LDA on r2SCAN+rVV10 geometries gives a free-standing (111) slab of cubic (Fm-3m) ZrO2 with 8 cation layers (adsorbate-free, no symmetry breaking allowed) (remark: not checked against measurements) a ΔE_bulk of the parent phase relative to the m-phase (P21/c) of 94.9 meV per cation.